Computed values

When cubic InRhCuHf [F-43m, #216] is calculated with LDA, the density of states within about 0.2 eV of the Fermi level is 0.605 states/eV per atom and the mean Fermi velocity is 4.172 10⁵ m/s.
We ran LAK on SrLaAgIn [F-43m] and found that its calculated band gap is 0.00 eV.
When Cu2SiS2Te [Imm2] is calculated with TASK, the hole mass (harmonic mean over directions) is 0.428 m_e.
We ran SOGGA on trigonal Mg4Hg2SeTe5 [P3m1, #156] and found that its volume is 32.5 Å³ per atom.
When trigonal SnNaKF6 [P312, #149] is calculated with SevenNet-0 (machine-learned potential), the elastic constant C44 is 10.99 GPa, the Poisson's ratio (Hill average) is 0.296, the longitudinal speed of sound in a polycrystal is 3.440 km/s, the transverse speed of sound in a polycrystal is 1.851 km/s and the elastic Debye temperature is 233.8 K.
When orthorhombic Al2InPAs2 [Imm2, #44] is calculated with HSE06, the calculated smallest direct gap is 2.348 eV.
We ran r2SCAN on V4GaGe [P4/mmm] (-2% biaxial strain in the (001) plane) and found that its density of states within about 0.2 eV of the Fermi level is 0.679 states/eV per atom, its energy relative to the unstrained cell is 11.75 meV/atom and its mean in-plane stress, positive in tension is -7.222 GPa.
We ran PBEsol on tetragonal PtBa2Se [P4/mmm, #123] (remark: doubtful) and found that its mean electronic relative permittivity is 8.466 and its long-wavelength refractive index (mean over directions) is 2.910.
When tetragonal LiKSe [P4/nmm, #129] is calculated with PET-OMAD-S (machine-learned potential), the elastic constant C44 is 13.68 GPa, the Poisson's ratio (Hill average) is 0.242, the longitudinal speed of sound in a polycrystal is 3.938 km/s, the transverse speed of sound in a polycrystal is 2.298 km/s and the elastic Debye temperature is 263.9 K.
When tetragonal Bi2Mg2NaK [P4mm, #99] is calculated with PBEsol, the lowest optical phonon at the zone centre (negative if imaginary) is 53.42 cm⁻¹, the mean lattice thermal conductivity at 300 K is 1.327 W/(m K), the lattice thermal conductivity across the c axis at 300 K is 1.744 W/(m K), the lattice thermal conductivity along the c axis at 300 K is 0.494 W/(m K) and the mean lattice thermal conductivity at 300 K with a single isotope of each element is 1.353 W/(m K).
We ran r2SCAN on HfNi2Si2 [I4/mmm] (-2% uniaxial strain along [001]) and found that its resistivity at 300 K is 12.3 μΩ cm.
We ran rMS-RPBEl on cubic ScLuLa6O2 [Fm-3m, #225] and found that its density of states within about 0.2 eV of the Fermi level is 0.811 states/eV per atom.
When tetragonal AlGa2NP2 [I-4m2, #119] (-3.6% biaxial strain in the (001) plane) is calculated with PBEsol, the energy relative to the unstrained cell is 23.96 meV/atom and the mean in-plane stress, positive in tension is -6.375 GPa.
When hexagonal IrNi2 [P-6m2, #187] is calculated with PET-OMat-S (machine-learned potential) (remark: without LO-TO splitting), the top optical phonon is 274 cm⁻¹.
We ran MACE-MPA-0 (machine-learned potential) on chalcopyrite cadmium silicon diarsenide [I-42d, #122] (+3% shear strain between [110] and [001]) (remark: without LO-TO splitting) and found that its top optical phonon is 343 cm⁻¹.
We ran r2SCAN on tetragonal NiRh2Hf [P4/mmm, #123] and found that its energy of formation is -0.69 eV per atom.
When tetragonal Cu4ZrHfMg2 [P4/mmm, #123] is calculated with SCAN, the density of states within about 0.2 eV of the Fermi level is 0.431 states/eV per atom.
When Sc4Fe3RuIn4 [Imm2] is calculated with r2SCAN (remark: doubtful: the cell isn't fully relaxed), the volume is 18.4 Å³ per atom.
We ran r2SCAN0 on orthorhombic PbHfGe2O8 [Cmmm, #65] (on the lattice of HfSnGe2O8) and found that its calculated smallest direct gap is 4.076 eV.
We ran LDA on tetragonal ZnPdBaAs2 [I-4m2, #119] and found that its density of states within about 0.2 eV of the Fermi level is 0.514 states/eV per atom.
When tetragonal RuCaO4 [I41/a, #88] is calculated with PBEsol, the lowest optical phonon at the zone centre (negative if imaginary) is 41.89 cm⁻¹.
When stannite Cu2CdGeSe4 [I-42m] is calculated with LAK, the calculated band gap is 0.44 eV. As measured, it has a band gap of 1.2 eV (α, stannite type).
We ran PBEsol on orthorhombic Ti2WHfC4 [Pmmm, #47] and found that its energy of formation is -0.74 eV per atom.
We ran PBEsol+DMFT on hexagonal molybdenum(IV) selenide [P-6m2, #187] and found that its largest lasting moment of a d shell in the paramagnet is 0.018 μB and its largest instantaneous moment of a d shell is 1.756 μB.
When BaPt2Zn4 [I4/mmm] is calculated with mBEEF, the volume is 17.4 Å³ per atom.
When orthorhombic ordered Ta0.5Nb0.5N [Pmm2, #25] is calculated with PET-MAD-S 1.6 (machine-learned potential) (remark: without LO-TO splitting), the top optical phonon is 620 cm⁻¹.
When rhombohedral Ni2PdGe4 [R-3m, #166] is calculated with PBEsol, the density of states within about 0.2 eV of the Fermi level is 0.341 states/eV per atom.
We ran PET-MAD-S 1.6+D3(BJ) (machine-learned potential) on YAsS2 [Cm] and found that its lowest optical phonon at the zone centre (negative if imaginary) is 62.56 cm⁻¹.
We ran rVV10 on monoclinic AlCl2I [C2/m, #12] (on the lattice of GaCl2I) (remark: without LO-TO splitting) and found that its top optical phonon is 519 cm⁻¹.
We ran PBEsol on Li3Lu2ScPt3Si3 [Imm2] (remark: doubtful) and found that its hole mass (harmonic mean over directions) is 0.308 m_e.
When cubic ZnCuRuV [F-43m, #216] is calculated with HSE06, the density of states within about 0.2 eV of the Fermi level is 0.299 states/eV per atom, the spin polarisation near the Fermi level is 7.79 % and the largest spin moment on one atom is 1.825 μB.
When hexagonal barium nickel trioxide [P63mc, #186] (+2% biaxial strain in the (0001) plane) is calculated with r2SCANh, the calculated smallest direct gap is 2.810 eV.